Mg5Zn4 (I4/mmm), (100) surface, 13.1 Å film
functional: r²SCAN+D3(BJ)-ATM
work function: 3.66 eV

Mg3YZn3 (P63/m), (0001) surface, 11.4 Å film
functional: HSE06
work function: 3.78 eV

Sr$_2$CuO$_2$ClBr (#107), (100) surface, t$_{film}$ = 3.9 Å
functional: HSE06
remark: doubtful
work function: 5.16 eV

Sc5Pd4Al, (101) film, about 10 Å thick ({510} on the underlying cubic axes), with Rh for the outermost Pd
functional: HSE06
work function: 3.57 eV

Ti$_4$MoIr$_5$ (#123), (110) surface, t$_{film}$ = 4.0 Å
functional: PBEsol
work function: 4.51 eV

LaZnAl (#12), (001) surface, t$_{film}$ = 10.9 Å
functional: LDA
work function: 2.91 eV

AuIn, (001) film, about 13 Å thick
functional: r2SCAN
work function: 4.43 eV

In$_2$Po$_5$, Sn$_{\mathrm{In}}$ in a sheet, 1 in every 10 substituted
functional: PBEsol
work function: 4.08 eV

BaMnFeP$_2$ (#119), (100) surface, t$_{film}$ = 3.8 Å
functional: PBEsol
work function: 4.03 eV

CaYPt$_4$In$_2$ (#187), (11$\bar{2}$0) surface, t$_{film}$ = 4.5 Å
functional: HSE12
work function: 3.84 eV

V$_2$W (#164), (10$\bar{1}$0) surface, t$_{film}$ = 14.7 Å
functional: r2SCAN
work function: 3.91 eV

ordered W$_{0.1}$Mo$_{0.9}$ (#123), (110) surface, t$_{film}$ = 4.4 Å
functional: PBEsol
work function: 4.52 eV

MgRh2Si (Cmcm), (001) surface, 17.5 Å film
functional: PBEsol
work function: 4.15 eV

TiPtSe$_4$, Ta$_{\mathrm{Ti}}$ in a sheet, 1 in every 6 substituted
functional: r2SCAN
work function: 4.75 eV

Pt$_3$Ni$_5$ (#160), (11$\bar{2}$0) surface, t$_{film}$ = 4.0 Å
functional: r2SCAN
work function: 4.70 eV

In$_6$Al$_7$ (#166), (10$\bar{1}$1) surface, t$_{film}$ = 14.3 Å
functional: HSE06
work function: 4.10 eV

MgPdAu6 (I4/mmm), (100) surface, 8.0 Å film
functional: PBEsol
work function: 4.82 eV

Ni3Sb (I4/mmm), (100) surface, 9.2 Å film
functional: r2SCAN
work function: 4.67 eV

BaIr (P63/mmc), (11-20) surface, 10.9 Å film
functional: vdW-DF3-opt2
work function: 2.64 eV

W5Mo3 (R32), (10-10) surface, 4.1 Å film
functional: optB88-vdW
work function: 3.99 eV

SrScAs (I4/mmm), (100) surface, 6.6 Å film
functional: r2SCAN
work function: 3.01 eV

In$_3$Te (#123), (110) surface, t$_{film}$ = 5.6 Å
functional: r2SCAN
work function: 4.11 eV

VAu$_3$ (#194), (10$\bar{1}$0) surface, t$_{film}$ = 9.9 Å
functional: LDA
remark: not the ground state
work function: 5.24 eV

Mg$_4$PdBi (#15), (001) surface, t$_{film}$ = 7.9 Å
functional: r²SCAN+SOC
work function: 3.80 eV

Ta$_4$Nb$_4$Mo, (110)-oriented slab, with a thickness of about 14 Å, orientation given in the ordered crystal's own axes
functional: HSE06
work function: 4.81 eV

Y3NiIn2Ga3 (P-62m), (10-10) surface, 18.4 Å film
functional: r2SCAN
work function: 3.59 eV

ordered Cd$_{0.8}$Hg$_{0.2}$O (#12), (100) surface, t$_{film}$ = 14.4 Å
functional: optPBE-vdW
work function: 4.95 eV

Nb$_2$WMo$_2$S$_{10}$ (#8), ultrathin sheet, 2L
functional: r²SCAN+D3(BJ)
work function: 6.07 eV

LaScZn2 (P4/mmm), (110) surface, 4.9 Å film
functional: HSE06
work function: 3.20 eV

IrRh$_3$Cu$_3$ (#176), (0001) surface, t$_{film}$ = 4.3 Å
functional: vdW-DF3-opt2
work function: 5.35 eV

PdAl$_4$Si (#141), (110) surface, t$_{film}$ = 10.5 Å
functional: HSE06
work function: 4.43 eV

CaRh$_2$Al$_2$ (#127), (100) surface, t$_{film}$ = 7.4 Å
functional: r²SCAN+rVV10
work function: 4.48 eV